Formula	Space group	Case	Functional	Surface energy [J/m2]
(10-10) TaMoCN surface	P3m1, #156	-	r2SCAN	3.2
CdGaAlSiAs4	P2221	(120) surface	r2SCAN	0.6